1. Ba-doped rock-salt SrO (2 Ba replacing Sr in 16 formula units), one quasi-random cell, stress-free, space group Fmmm, pseudocubic axes a ≤ b ≤ c: PBEsol on r2SCAN+rVV10 geometries (remark: this method missed its lab check) optical permittivity along a 3.93, optical permittivity along b 3.93, optical permittivity along c 3.93